Calculated properties

* RuNiAl$_{2}$ (space group P4/mmm), neutral aluminum vacancy defect, 32-atom cell: PBE density of states N(E) averaged over approximately E$_{F}$ ± 0.4 eV 0.479 states/eV per atom
* ScRu$_{2}$ (space group P6$_{3}$/mmc), hafnium substituting for scandium, 8.33% Hf: PBE density of states N(E) averaged over approximately E$_{F}$ ± 0.4 eV 1.051 states/eV per atom
* Nb$_{2}$CSn MAX phase, nitrogen substituting for carbon, 12.5% N: LDA density of states N(E) averaged over approximately E$_{F}$ ± 0.4 eV 0.495 states/eV per atom
* ZrTaAlC (space group P-3m1), neutral zirconium vacancy defect, 32-atom cell: PBE density of states N(E) averaged over approximately E$_{F}$ ± 0.4 eV 0.481 states/eV per atom
* RuNiSi$_{4}$ (space group P4/mmm), iridium substituting for ruthenium, 1 in 4: revPBE density of states N(E) averaged over approximately E$_{F}$ ± 0.4 eV 0.313 states/eV per atom
* W$_{2}$MoSi$_{6}$ (space group Fmmm): PBE density of states N(E) averaged over approximately E$_{F}$ ± 0.4 eV 0.133 states/eV per atom
* YZrCo$_{6}$B$_{4}$ (space group P6/mmm): PBEsol density of states N(E) averaged over approximately E$_{F}$ ± 0.4 eV 0.549 states/eV per atom
* Ag5Pb2O6 (space group P-31m), Sn substituting for Pb, 1 in 4: r²SCAN density of states N(E) averaged over approximately E$_{F}$ ± 0.4 eV 0.113 states/eV per atom
* IrRh2Al3 (space group P-3m1): PBEsol density of states N(E) averaged over approximately E$_{F}$ ± 0.4 eV 0.302 states/eV per atom
* Be$_{3}$LaYAs$_{4}$ (space group P-6m2): rSCAN density of states N(E) averaged over approximately E$_{F}$ ± 0.4 eV 0.184 states/eV per atom
* Co3Ge2 (space group P-6m2), Sn substituting for Ge (8-fold site), 1 in 12: PBE density of states N(E) averaged over approximately E$_{F}$ ± 0.4 eV 1.069 states/eV per atom, spin polarization ratio near the Fermi energy -43.61 %, M$_{tot}$ per cell 13.24 μ_B, maximum local spin moment 0.958 μ_B
* Sc$_{4}$CuAgAl$_{2}$ (space group P4/mmm): LDA (VWN) density of states N(E) averaged over approximately E$_{F}$ ± 0.4 eV 0.828 states/eV per atom
* GeSi$_{3}$C$_{3}$Sn (space group P3m1), nitrogen substituting for carbon (next to 3 Si and 1 Sn), 16.7% N: LDA density of states N(E) averaged over approximately E$_{F}$ ± 0.4 eV 0.189 states/eV per atom
* SnGeSi (space group P3m1), boron substituting for silicon (next to 1 Ge and 3 Si), 25% B: r²SCAN density of states N(E) averaged over approximately E$_{F}$ ± 0.4 eV 0.194 states/eV per atom
* PdSbSe (space group P213): r²SCAN density of states N(E) averaged over approximately E$_{F}$ ± 0.4 eV 0.393 states/eV per atom
* MgIn$_{5}$ (space group P-62m), neutral interstitial boron atom, 36-atom cell: PBE density of states N(E) averaged over approximately E$_{F}$ ± 0.4 eV 0.470 states/eV per atom
* Hf$_{3}$ZrTi$_{2}$N$_{6}$ (space group P-1), neutral nitrogen vacancy defect (next to 3 Hf, 1 Ti and 2 Zr), 24-atom cell: BLYP density of states N(E) averaged over approximately E$_{F}$ ± 0.4 eV 0.390 states/eV per atom
* Ge$_{5}$S$_{7}$Se$_{3}$ (space group P3m1), chlorine substituting for sulfur (site 6 of 7), 14.3% Cl: LDA density of states N(E) averaged over approximately E$_{F}$ ± 0.4 eV 0.252 states/eV per atom
* TaWS$_{2}$Se$_{2}$ (space group P3m1), antimony substituting for tantalum, 1 in 4: PBE+D3(BJ) density of states N(E) averaged over approximately E$_{F}$ ± 0.4 eV 0.240 states/eV per atom
* TiTaAl$_{6}$ (space group P4/mmm): LDA density of states N(E) averaged over approximately E$_{F}$ ± 0.4 eV 0.317 states/eV per atom
* CoCuAl3 (space group P3m1), Pt substituting for Cu, 1 in 6: PBE density of states N(E) averaged over approximately E$_{F}$ ± 0.4 eV 0.336 states/eV per atom
* HfSeTe (space group P3m1), neutral tellurium vacancy defect, 27-atom cell: PBE+D3(BJ) density of states N(E) averaged over approximately E$_{F}$ ± 0.4 eV 0.337 states/eV per atom
* SnGeS$_{2}$Te$_{2}$, isolated sheet: PBEsol density of states N(E) averaged over approximately E$_{F}$ ± 0.4 eV 0.466 states/eV per atom
* Fe$_{3}$Ni$_{5}$B$_{4}$ (space group Pm): LDA density of states N(E) averaged over approximately E$_{F}$ ± 0.4 eV 0.832 states/eV per atom, spin polarization ratio near the Fermi energy -30.82 %, maximum local spin moment 1.812 μ_B